Simulation summary

At the PBEsol level, intermetallic MnPd (P4/mmm) (remark: not the ground state; doubtful: the average over energy may be far from the value at the Fermi level itself, and can even change the other way) shows a density of states within about 0.2 eV of the Fermi level of 0.498 states/eV per atom.
At the PBEsol level, intermetallic Sc2IrAgAl4 (Amm2) (ε_biax = -1.5% in the (010) plane) shows a density of states within about 0.2 eV of the Fermi level of 0.469 states/eV per atom, an energy relative to the unstrained cell of 4.723 meV/atom and a mean in-plane stress, positive in tension of -2.864 GPa.